Calculated properties

Sc4RuRh3 (I4/mmm)
functional: r²SCAN
colour CIELAB (L*): 72
colour CIELAB (a*): 7
colour CIELAB (b*): 12
colour CIELAB (C*): 14

C4H4AgF4N2NbO (Cmce)
functional: r²SCAN+rVV10
electron mass (along a): 0.86 m_e
electron mass (along b): 2.0 m_e
electron mass (along c): 13 m_e